DFT results

[DFT-r2SCAN] rhombohedral CaGa2SnO6 in R-3: zz component of the Ca electric-field-gradient tensor in its principal axis system = -3.91 ×10²¹ V/m², Ca quadrupolar asymmetry parameter ηQ = 0.00, Ca NQCC (absolute value) = 3.86 MHz, highest zero-field quadrupole resonance frequency of the Ca nuclei = 0.826 MHz, zz component of the Ga electric-field-gradient tensor in its principal axis system = 4.99 ×10²¹ V/m², Ga quadrupolar asymmetry parameter ηQ = 0.00
[DFT-r2SCAN] orthorhombic Ba8Sr in Cmcm: zz component of the Sr electric-field-gradient tensor in its principal axis system = 2.10 ×10²¹ V/m², Sr quadrupolar asymmetry parameter ηQ = 0.04, Sr NQCC (absolute value) = 15.5 MHz, highest zero-field quadrupole resonance frequency of the Sr nuclei = 2.58 MHz
[r2SCAN+rVV10] triclinic C10H10Fe2O6Se2Sn in P-1: zz component of the Sn electric-field-gradient tensor in its principal axis system = -9.48 ×10²¹ V/m², Sn quadrupolar asymmetry parameter ηQ = 0.61
[DFT-r2SCAN] tetragonal MnAl in I41/amd: zz component of the Mn electric-field-gradient tensor in its principal axis system = -4.42 ×10²¹ V/m², Mn quadrupolar asymmetry parameter ηQ = 0.00, Mn NQCC (absolute value) = 35.2 MHz, highest zero-field quadrupole resonance frequency of the Mn nuclei = 10.6 MHz, zz component of the Al electric-field-gradient tensor in its principal axis system = 1.34 ×10²¹ V/m², Al quadrupolar asymmetry parameter ηQ = 0.00
[r2SCAN+U] tetragonal La3GdCu2O8 in P4mm: zz component of the Gd electric-field-gradient tensor in its principal axis system = 7.06 ×10²¹ V/m², Gd quadrupolar asymmetry parameter ηQ = 0.00, Gd NQCC (absolute value) = 217 MHz, highest zero-field quadrupole resonance frequency of the Gd nuclei = 108 MHz
[DFT-r2SCAN] monoclinic CrNb4C2S4 in P2/m: zz component of the Cr electric-field-gradient tensor in its principal axis system = -0.80 ×10²¹ V/m², Cr quadrupolar asymmetry parameter ηQ = 0.42, Cr NQCC (absolute value) = 2.91 MHz, highest zero-field quadrupole resonance frequency of the Cr nuclei = 1.50 MHz
[DFT-r2SCAN] tetragonal Ta2WRh in P4/mmm: zz component of the Rh electric-field-gradient tensor in its principal axis system = -7.92 ×10²¹ V/m², Rh quadrupolar asymmetry parameter ηQ = 0.00
[DFT-r2SCAN] TiFeCo2 in P4/mmm: zz component of the Ti electric-field-gradient tensor in its principal axis system = 0.17 ×10²¹ V/m², Ti quadrupolar asymmetry parameter ηQ = 0.00, Ti NQCC (absolute value) = 1.04 MHz, highest zero-field quadrupole resonance frequency of the Ti nuclei = 0.222 MHz, zz component of the Fe electric-field-gradient tensor in its principal axis system = -0.24 ×10²¹ V/m², Fe quadrupolar asymmetry parameter ηQ = 0.00
[DFT-r2SCAN] monoclinic NiPd2Bi4 in C2/m: zz component of the Ni electric-field-gradient tensor in its principal axis system = -2.68 ×10²¹ V/m², Ni quadrupolar asymmetry parameter ηQ = 0.45, Ni NQCC (absolute value) = 10.5 MHz, highest zero-field quadrupole resonance frequency of the Ni nuclei = 5.43 MHz, zz component of the Pd electric-field-gradient tensor in its principal axis system = -3.09 ×10²¹ V/m², Pd quadrupolar asymmetry parameter ηQ = 0.06
[r2SCAN+rVV10] tetragonal KLi2CuI4 in I-42m: zz component of the I electric-field-gradient tensor in its principal axis system = -12.2 ×10²¹ V/m², I quadrupolar asymmetry parameter ηQ = 0.41, I NQCC (absolute value) = 202 MHz, highest zero-field quadrupole resonance frequency of the I nuclei = 58.8 MHz
[DFT-r2SCAN] RbK2HgF6 in P21/c: zz component of the Rb electric-field-gradient tensor in its principal axis system = -4.79 ×10²¹ V/m², Rb quadrupolar asymmetry parameter ηQ = 0.96, Rb NQCC (absolute value) = 15.5 MHz, highest zero-field quadrupole resonance frequency of the Rb nuclei = 8.85 MHz, zz component of the K electric-field-gradient tensor in its principal axis system = 2.13 ×10²¹ V/m², K quadrupolar asymmetry parameter ηQ = 0.70
[r2SCAN+rVV10] orthorhombic C9H7NS in P212121: zz component of the N electric-field-gradient tensor in its principal axis system = -9.27 ×10²¹ V/m², N quadrupolar asymmetry parameter ηQ = 0.22, N NQCC (absolute value) = 4.58 MHz, highest zero-field quadrupole resonance frequency of the N nuclei = 3.68 MHz, zz component of the S electric-field-gradient tensor in its principal axis system = 15.8 ×10²¹ V/m², S quadrupolar asymmetry parameter ηQ = 0.45